First-principles data

pristine Mo(110), surface Mo atom (bonded to 10 Mo, and to Sn of the adsorbate; level with the adsorbate-free surface's top heavy atom) beside reacted Sn(NMe2)4 (split into C4H12N2Sn (on Mo) and 2 × C2H6N (on Mo)), coverage 0.89 per nm² | RPBE ΔSCF on r2SCAN+rVV10 geometries (remark: its lab check passed, but had no case like this; other products may be lower) | Fermi-referenced Mo 3d5/2 XPS binding energy calibrated to a single measured peak: 227.60 eV | Mo 3d5/2 BE shift from the substrate signal: -0.29 eV